Computed values

hexagonal MoTe2(0001) deposited on ZnSiO3(110) by r2SCAN+rVV10 with HSE06 band edges -> VBO (MoTe2 − ZnSiO3) 3.44 eV, CBO (MoTe2 − ZnSiO3) -0.90 eV
film of TiTe2(0001) on RbIO3(11-20) by r2SCAN+rVV10 with HSE06 band edges (remark: this method failed a lab check: a barrier's change between two metals on one substrate) -> electron injection barrier 1.78 eV, hole injection barrier 1.80 eV
ScAl3N4(010) [wurtzite (11-20)] deposited on Si2N2O(100) by r2SCAN+rVV10 with HSE06 band edges -> VBO (ScAl3N4 − Si2N2O) 1.25 eV, CBO (ScAl3N4 − Si2N2O) -0.36 eV
PdSn3/Ge(100) interface by r²SCAN -> specific interface energy γi 0.61 J m⁻²
TiN(001) on GaN(10−10) (wurtzite structure) by r2SCAN+rVV10 with HSE06 band edges -> electron injection barrier 0.86 eV [measured: TiN on GaN: Schottky barrier for electrons 0.61 eV]
ZnSnP2(101) deposited on CdSnP2(101), lattice match 3 by HSE (remark: not checked against measurements) -> VBO (ZnSnP2 − CdSnP2) 0.06 eV, CBO (ZnSnP2 − CdSnP2) 0.58 eV
triclinic HfZrO4(101) grown on TiAl(001), which rearranged by r2SCAN+rVV10 (remark: this method missed its lab check) -> zero-frequency relative permittivity of the film in the normal direction 17.4
LiGa(100) grown on SiC2N4(100) by r2SCAN+rVV10 -> shortest distance across the interface 1.97 Å
β-Al0.5In0.25Ga1.25O3/β-Al0.25Ga1.75O3 heterostructure, pseudomorphic on β-In0.25Ga1.75O3(001) by a dielectric-dependent hybrid + SOC (remark: this method failed a lab check: barrier for holes) -> VBO (β-Al0.5In0.25Ga1.25O3 − β-Al0.25Ga1.75O3) 0.033 eV
SrF2(110) grown on Cu3TaTe4(110) by r2SCAN+rVV10 -> interfacial work of separation 0.53 J m⁻², shortest distance across the interface 1.91 Å, interface dipole Δ -0.82 eV
Al5C3N(0001) grown on MgV2O6(001) by r2SCAN+rVV10 -> interfacial work of separation 1.21 J m⁻², shortest distance across the interface 1.84 Å, interface dipole Δ -0.36 eV
Fm-3m NdS(100) on R3m MoS2(0001) by r2SCAN+rVV10 with HSE06 band edges (remark: this method failed a lab check: a barrier's change between two metals on one substrate; 4f levels left out) -> electron injection barrier 0.40 eV, hole injection barrier 1.01 eV